Zr4AgAl3 (Pmmm)
functional: PET-OMAD-S (machine-learned potential)
volume: 18.9 Å³/atom

NbTiCN (R3m), at 7.5 GPa
functional: HSE06 hybrid DFT
volume: 10.0 Å³/atom

orthorhombic MgSiN2 (Pna21)
functional: MACE-MPA-0 (machine-learned potential)
volume: 10.9 Å³/atom

ordered In0.8Al0.2As0.8Sb0.2 (R3m)
functional: PET-MAD-S 1.6+D3(BJ) (machine-learned potential)
volume: 28.2 Å³/atom